rev-vdW-DF2 gives CH3O(ads) → HCHO(ads) + H(ads) on the Cu(111) surface (remark: not checked against measurements) an energy change of the surface reaction, each species adsorbed on its own of 0.94 eV. optB88-vdW//rev-vdW-DF2 gives *WO2I2 → *WO2I + *I on t-WSi2(112) (tetragonal phase, Si-terminated) (remark: this method puts whole depositions too far uphill; the surface itself rearranges) an energy change of the surface reaction, each species adsorbed on its own of -0.86 eV. rev-vdW-DF2 gives the reaction chain-C6* → CCCC* + C2* on Si-terminated CoSi2(111) (chain-C6: a chain of bare carbon atoms) (remark: not checked against measurements; the surface itself rearranges) an energy change of the surface reaction, each species adsorbed on its own of 0.42 eV. optB88-vdW//r2SCAN+rVV10 predicts that the reaction [C2H6N]* + Ru(dmbd)(CO)3 → [C2H6N]Ru(dmbd)(CO)2* + CO (Ru(dmbd)(CO)3 = tricarbonyl(2,3-dimethylbutadiene)ruthenium) at a full inhibitor layer of bis(dimethylamino)dimethylsilane (bound by SiMe2(NMe2)2 → SiC4H12N* + C2H6N*; 1.1 per nm²) on TiN (100), bare (slab cell with a surface area of 1.78 nm²) (remark: not checked against measurements; its electronic state is in doubt) has a reaction energy with the products still adsorbed, referenced to the separated reactants of 0.46 eV. RPBE//rev-vdW-DF2 gives the CF3C(O)CO* fragmentation step giving CF3CO* + CO* on an Rh(211) slab (remark: not checked against measurements) an energy change of the surface reaction, each species adsorbed on its own of -1.31 eV. optB88-vdW//rev-vdW-DF2 predicts that the reaction Mo(C6H6)2* + O* → Mo(cyclo[CCHCHCHCHCH])(C6H6)* + OH* on Mo(321) (remark: this method puts whole depositions too far uphill) has an energy change of the surface reaction, each species adsorbed on its own of -0.40 eV. HSE06-D3(BJ)//r2SCAN+rVV10 predicts that the reaction C2H5* → H* + C2H4(g) (β-hydride elimination; the group's β H atom goes to the C atom that bore the alkyl) at two neighbouring atoms of a step's edge (C-C2H5 and C-H) on 4H-SiC(0001) with bilayer-height steps and H termination away from the reaction site (lateral cell area of 2.62 nm²) (remark: not checked against measurements) has a ΔE_rxn (separated products) of 0.69 eV, a reaction energy with products still adsorbed of 0.40 eV and a desorption energy E_des (gaseous product) of 0.30 eV. optB88-vdW//rev-vdW-DF2 gives the conversion of MoO(OH)N* and H* to MoON* and H2O* on the mixed Mo–N termination of β-Mo2N(001) (remark: this method puts whole depositions too far uphill) an energy change of the surface reaction, each species adsorbed on its own of 1.34 eV. RPBE//rev-vdW-DF2 predicts that SiIN(C(CH3)(NCH(CH3)2))(CH(CH3)2)* → iPr-amd* + SiI* on the Ni/Si-terminated NiSi(111) surface (iPr-amd: N,N'-diisopropylacetamidinate) (remark: not checked against measurements; the surface itself rearranges) has an energy change of the surface reaction, each species adsorbed on its own of -1.21 eV. rev-vdW-DF2 gives scission of surface-bound Co(CH2CHCH2)(CO)2 into surface-bound Co(CH2CHCH2)(CO) and CO on the Co/Si termination of CoSi(100) (remark: this method puts whole depositions too far uphill) an energy change of the surface reaction, each species adsorbed on its own of -0.62 eV. optB88-vdW//rev-vdW-DF2 predicts that the reaction Ti(N(CH3)2)2Cl2* + Al* → Ti(N(CH3)2)2Cl* + AlCl* on Al-terminated Al3Ti(110) (remark: this method puts whole depositions too far uphill) has an energy change of the surface reaction, each species adsorbed on its own of -0.13 eV. rev-vdW-DF2 on r2SCAN+rVV10 geometries predicts that the reaction Al-O + HBr → Al-Br + H-O of one molecule with one Al-O bond in amorphous Al2O3 (at one 1.79 Å bond picked as typical, with the attacked Al bonded to 4 O, and the leaving O to 3 Al at angles of 125° and 134° to the bond) (remark: the same calculation in r2SCAN+rVV10 missed its lab check on reaction energies; a learned potential made the glass; other bonds change too; the search is unsure in glasses with a metal; the molecule falls apart with no barrier) has an E(product) − E(empty glass) − E(free molecule) of 3.40 eV. rev-vdW-DF2 gives SiCl2CH3* dissociation into SiClCH3* and Cl* on the Si-terminated C49-TiSi2(021) surface (a < c < b) (remark: not checked against measurements) an energy change of the surface reaction, each species adsorbed on its own of -0.51 eV. rev-vdW-DF2 on r2SCAN+rVV10 geometries predicts that the reaction Si-O + HF → Si-F + H-O of one molecule with one Si-O bond in hybrid organosilica glass (SiCOH) with CH2 substituted for one in four bridging oxygens (simulation cell Si32C16O48H32) (for one representative 1.62 Å Si–O bond, attacked Si coordinated by 4 O, leaving O by 2 Si, Si–O–Si angle 144°) (remark: the same calculation in r2SCAN+rVV10 missed its lab check on reaction energies; the glass is a bond-switching model) has an E(product) − E(empty glass) − E(free molecule) of 0.30 eV. rev-vdW-DF2 gives the reaction TiBr4* → TiBr3* + Br* on Al-terminated γ-TiAl(110) (remark: this method puts whole depositions too far uphill) an energy change of the surface reaction, each species adsorbed on its own of 0.27 eV. r2SCAN+rVV10 gives the reaction O-H* + HfCp(NMe2)3 → O-Hf(C5H5)(NMe2)2* + HNMe2 (HfCp(NMe2)3 = (cyclopentadienyl)tris(dimethylamido)hafnium) at a full inhibitor layer of butanoic acid (bound by nPrCOOH + OH* → C4H7O2* + H2O; 3.4 per nm²) on OH-terminated amorphous SiO2 (4.1 OH nm⁻²) (slab cell with a surface area of 1.45 nm²) (remark: not checked against measurements; one patch of a glass that a learned potential made; the separated products may be too high; the slab has a lower form) a ΔE, separated reactants → separated products of 0.02 eV. rev-vdW-DF2//r2SCAN+rVV10 gives the reaction H* + H* → H2(g) (recombinative desorption) at the two atoms of one dimer (Ge-H and Ge-H) on H-covered Ge(001)-2×1, strained by +1.5% in its plane (lateral cell area of 2.64 nm²) (remark: not checked against measurements) a ΔE_rxn (separated products) of 0.97 eV, a reaction energy with products still adsorbed of 0.92 eV and a desorption energy E_des (gaseous product) of 0.05 eV. r2SCAN+rVV10//rev-vdW-DF2 gives CH3F* -> CH3* + F* on RhSi(011) with the MnP structure, Si-terminated, in the b < a < c setting (remark: not checked against measurements) an energy change of the surface reaction, each species adsorbed on its own of -2.82 eV. rev-vdW-DF2 predicts that the reaction Al(N(CH3)2)2* + RhCl(PF3)2* → Al(N(CH3)2)2Cl* + Rh(PF3)2* on Al/Rh-terminated RhAl(110) (remark: this method puts whole depositions too far uphill) has an energy change of the surface reaction, each species adsorbed on its own of -1.04 eV. optB88-vdW//rev-vdW-DF2 gives the reaction CoCp2* + O* → Co(cyclo[CCHCHCHCH])(Cp)* + OH* on Co(0001) (remark: this method puts whole depositions too far uphill) an energy change of the surface reaction, each species adsorbed on its own of -1.15 eV. r2SCAN+rVV10 predicts that the reaction O-H* + Hf(NMe2)4 → O-Hf(NMe2)3* + HNMe2 (Hf(NMe2)4 = tetrakis(dimethylamido)hafnium) at a full inhibitor layer of ethanethiol (bound by EtSH + OH* → C2H5S* + H2O; 3.3 per nm²) on OH-terminated amorphous HfO2 (6.7 OH nm⁻²) (slab cell with a surface area of 1.19 nm²) (remark: not checked against measurements; one patch of a glass that a learned potential made) has a reaction energy with the products still adsorbed, referenced to the separated reactants of -0.87 eV and a ΔE, separated reactants → separated products of -1.12 eV. RPBE//rev-vdW-DF2 gives the reaction CHC* → CH* + C* on Al/Ni-terminated NiAl(110) (remark: not checked against measurements) an energy change of the surface reaction, each species adsorbed on its own of 0.33 eV. optB88-vdW//r2SCAN+rVV10 predicts that the reaction MoO2Cl2 → MoOCl2* + O* at a full inhibitor layer of butanethiol (bound by BuSH → C4H9S* + ½ H2; 5.7 per nm²), less one molecule per cell, on clean (0001) facet of Ru (slab cell with a surface area of 1.57 nm²) (remark: not checked against measurements; the inhibitors move aside, over an unknown barrier) has a reaction energy with the products still adsorbed, referenced to the separated reactants of -1.81 eV. HSE06-D3(BJ)//r2SCAN+rVV10 gives the reaction pyridine → C5H5N(H)* (in which the surface's O-H bond parts, with what it took from the surface in brackets) on OH-terminated amorphous TiO2 (4.1 OH nm⁻²) (slab cell with a surface area of 1.46 nm²) (remark: not checked against measurements; one patch of a glass that a learned potential made) a reaction energy with the products still adsorbed, referenced to the separated reactants of -1.61 eV. rev-vdW-DF2 gives the elementary step IrCl(CO)3* + Al* → Ir(CO)3* + AlCl* on Ir(111) (remark: this method puts whole depositions too far uphill) an energy change of the surface reaction, each species adsorbed on its own of -1.16 eV. r2SCAN+rVV10//rev-vdW-DF2 gives H2(ads) + I(ads) → HI(ads) + H(ads) on Al/Sc-terminated Al3Sc(111) (remark: not checked against measurements) an energy change of the surface reaction, each species adsorbed on its own of 1.27 eV. rev-vdW-DF2//r2SCAN+rVV10 predicts that the reaction SiH3* + H* → SiH2* + H2(g) (elimination from an adsorbed fragment; the group's H leaves with the other site's H) at two bonded surface atoms (Ge-SiH3 and Ge-H) on otherwise H-covered Si(110) (1.25 nm² cell) (remark: not checked against measurements) has a reaction energy to the separated products at the best site found of 1.44 eV. r2SCAN+rVV10 gives the reaction Si-CH3 + H2S → Si-SH + CH4 of one molecule with one Si-CH3 bond in amorphous hydrogenated silicon carbonitride (a-SiCN:H) containing 39 at.% hydrogen (Si36N22C28H54 model) (one site picked for a low-lying product, d(Si–C) = 1.87 Å, attacked Si bound to 2 N + 2 C, leaving C to 3 H + 1 Si, ∠Si–C–X = 109°, 110°, 114°) (remark: this method missed its lab check on reaction energies; the glass is a bond-switching model) a reaction energy ΔE (from the isolated molecule and bare glass, byproduct released as gas, negative if favorable) of -1.04 eV. r2SCAN+rVV10//rev-vdW-DF2 predicts that C2H2(ads) → 2 CH(ads) on Ti5Si3(0001) with Si/Ti termination (remark: not checked against measurements; run without spin, with rev-vdW-DF2's change with spin added; the program warned about an electronic state) has an energy change of the surface reaction, each species adsorbed on its own of 0.40 eV. rev-vdW-DF2 predicts that the CH(a) → C(a) + H(a) step on a Mo5Si3(110) slab with Si termination (remark: not checked against measurements) has an energy change of the surface reaction, each species adsorbed on its own of 0.64 eV. r2SCAN+rVV10 predicts that the reaction AlMe3 → AlMe2* + Me* (AlMe3 = trimethylaluminium) at a full inhibitor layer of aniline (bound by aniline → C6H6N* + ½ H2; 2.0 per nm²) on clean (110) facet of W (slab cell with a surface area of 1.48 nm²) (remark: not checked against measurements) has a reaction energy with the products still adsorbed, referenced to the separated reactants of -1.81 eV. r2SCAN+rVV10 gives the reaction OH* + MeSO3H → O3SMe* + H2O (surface group's replacement) on m-ZrO2(-111) surface hydroxylated with 4.5 bridge-bonded OH per nm² (lateral cell area of 1.33 nm²) (remark: not checked against measurements; the product isn't quite the equation's) an energy of reaction between isolated reactants and isolated products of -1.76 eV, a reaction energy excluding product desorption (separated reactants to adsorbed products) of -1.98 eV and a desorption energy E_des (gaseous product) of 0.22 eV.